SiH(NMe2)3 adsorbed on amorphous Al2O3 with 7.2 OH per nm², coverage 0.90 per nm², intact by r2SCAN+rVV10 (remark: one small patch, and a learned potential made the glass; the surface is metastable, as it has a lower form) => deformation energy of the surface 0.81 eV, deformation energy of the adsorbate 0.71 eV, interaction energy of the deformed adsorbate and surface -2.90 eV, nonlocal dispersion term of the adsorption energy -0.68 eV
ZrCp(NMe2)3 adsorbed on bare W(110), coverage 0.88 per nm², intact by r2SCAN+rVV10 => deformation energy of the surface 0.57 eV, deformation energy of the adsorbate 1.88 eV, interaction energy of the deformed adsorbate and surface -6.27 eV, nonlocal dispersion term of the adsorption energy -1.49 eV
MoOCl4 on α-cristobalite SiO2(101) with 2.4 trimethylsiloxy and 2.4 OH groups per nm², coverage 0.61 per nm², intact by r2SCAN+rVV10 (remark: one of several forms of this termination) => deformation energy of the surface 0.04 eV, deformation energy of the adsorbate 0.01 eV, interaction energy of the deformed adsorbate and surface -0.61 eV, nonlocal dispersion term of the adsorption energy -0.44 eV, zero-point energy change on adsorption 0.02 eV, highest harmonic wavenumber of the adsorbate 1045 cm-1
NbCl5 on Ru(0001)-(1×1)-H with H in fcc hollow sites, coverage 0.99 per nm², intact by r2SCAN+rVV10 => deformation energy of the surface 0.00 eV, deformation energy of the adsorbate 0.09 eV, interaction energy of the deformed adsorbate and surface -0.71 eV, nonlocal dispersion term of the adsorption energy -0.54 eV, zero-point energy change on adsorption 0.01 eV, highest harmonic wavenumber of the adsorbate 445 cm-1
SiMe3(OMe) adsorbed on bare Cu2O(111), coverage 0.81 per nm², intact by r2SCAN+rVV10 => deformation energy of the surface 0.42 eV, deformation energy of the adsorbate 0.16 eV, interaction energy of the deformed adsorbate and surface -1.82 eV, nonlocal dispersion term of the adsorption energy -0.44 eV
GeH4/Si(100)-p(2×2), clean surface with buckled dimers, coverage 0.85 per nm², intact by r2SCAN+rVV10 (remark: at best metastable, as a reacted form is lower in r2SCAN+rVV10) => deformation energy of the surface 0.09 eV, deformation energy of the adsorbate 0.14 eV, interaction energy of the deformed adsorbate and surface -0.71 eV, nonlocal dispersion term of the adsorption energy -0.19 eV, zero-point energy change on adsorption 0.02 eV, highest harmonic wavenumber of the adsorbate 2216 cm-1
BuSH adsorbed on hydroxylated monoclinic HfO2(-111), with 2.3 terminal OH and 2.3 bridging OH per nm², coverage 0.76 per nm², intact by r2SCAN+rVV10 => deformation energy of the surface 0.18 eV, deformation energy of the adsorbate 0.09 eV, interaction energy of the deformed adsorbate and surface -1.53 eV, nonlocal dispersion term of the adsorption energy -0.49 eV
SiMe3(NMe2) adsorbed on bare TiN(100), coverage 0.86 per nm², intact by r2SCAN+rVV10 => deformation energy of the surface 0.09 eV, deformation energy of the adsorbate 0.29 eV, interaction energy of the deformed adsorbate and surface -1.59 eV, nonlocal dispersion term of the adsorption energy -0.67 eV